First-principles data

Crystal; System; Functional; Remark; Activation barrier from the separately adsorbed reactants [eV]
surface reaction CHCCCH₂CHC(ads) + O(ads) → CHCCCHCHC(ads) + OH(ads) on Rh(211); -; RPBE//rev-vdW-DF2; -; 1.28
the reaction CH3C(CH2)N* + O* → CH3C(CH)N* + OH* on Mo(110); -; RPBE//rev-vdW-DF2; -; 1.32
the reaction Ru(C2H5)Cp(CO)2* + O* → Ru(C2H4)Cp(CO)2* + OH* on Ru(0001) precovered with 7.5 O per nm²; 1.59 nm² cell; optB88-vdW//rev-vdW-DF2; "the same calculation in rev-vdW-DF2 missed its lab check on clean surfaces' barriers; an adsorbed state may be short-lived"; 1.59
TaCl₅* + AlI₃* → AlClI₃* + TaCl₄* on Al₃Ta(110) (Al termination); -; optB88-vdW//rev-vdW-DF2; "the same calculation in rev-vdW-DF2 missed its lab check; the path may rise further; a much lower path may exist; only an estimate, as no saddle converged; further bonds break past the saddle"; 1.30
reaction of adsorbed AlCl with adsorbed H to form adsorbed Al and adsorbed HCl on W(110); -; r2SCAN+rVV10//rev-vdW-DF2; the same calculation in rev-vdW-DF2 missed its lab check; 2.54
the reaction cyclo[CH(O)CHCH2CH2CHCH]* + O* → cyclo[CH(O)CHCH2CHCHCH]* + OH* on Ir(211); -; rev-vdW-DF2; this method missed its lab check; 1.39
reaction MoO2Cl2* + Si* → MoO2Cl* + SiCl* on Mo/Si-terminated tetragonal MoSi2(110); -; rev-vdW-DF2; this method missed its lab check; 0.91
reaction Ti(N(CH3)2)2* + H* → Ti(N(CH3)2)* + HN(CH3)2* on Al-terminated γ-TiAl(110); -; optB88-vdW//rev-vdW-DF2; "the same calculation in rev-vdW-DF2 missed its lab check; the saddle is only one stage's, and another may be higher; DFT didn't follow the whole path"; 1.73